BaYbMgAs₂ (space group Cmc2₁, No. 36); r2SCAN+rVV10; zz component of the Ba electric-field-gradient tensor in its principal axis system -5.41 ×10²¹ V/m²; electric field gradient asymmetry η at the barium nucleus 0.64; magnitude of the Ba quadrupole coupling constant 30.8 MHz; maximum barium nuclear quadrupole resonance (NQR) frequency 16.4 MHz; zz component of the Mg electric-field-gradient tensor in its principal axis system 1.04 ×10²¹ V/m²; electric field gradient asymmetry η at the magnesium nucleus 0.89
CsGdTe₂ (space group R3̄m, No. 166); r2SCAN+rVV10; zz component of the Cs electric-field-gradient tensor in its principal axis system -10.1 ×10²¹ V/m²; electric field gradient asymmetry η at the cesium nucleus 0.00; magnitude of the Cs quadrupole coupling constant 0.836 MHz; maximum cesium nuclear quadrupole resonance (NQR) frequency 0.179 MHz; zz component of the Gd electric-field-gradient tensor in its principal axis system 1.12 ×10²¹ V/m²; electric field gradient asymmetry η at the gadolinium nucleus 0.06
Sr3Ga10TiO20 (space group C2/m); r2SCAN meta-GGA; zz component of the Ti electric-field-gradient tensor in its principal axis system -5.15 ×10²¹ V/m²; electric field gradient asymmetry η at the titanium nucleus 0.10; magnitude of the Ti quadrupole coupling constant 30.7 MHz; maximum titanium nuclear quadrupole resonance (NQR) frequency 6.58 MHz
TaVMn₂Fe₂Ge₂ (space group P4̄m2, No. 115); r2SCAN meta-GGA; zz component of the Fe electric-field-gradient tensor in its principal axis system 3.73 ×10²¹ V/m²; electric field gradient asymmetry η at the iron nucleus 0.44